Computed values

Compound; Space group; Method; Remark; E_f [eV/atom]
Li2AlGaSSe3; P1; MACE-MPA-0 (machine-learned potential); -; -1.0
NbRuO4; Cmmm; LAK; doubtful: it includes the strain energy of another functional's geometry; -2.2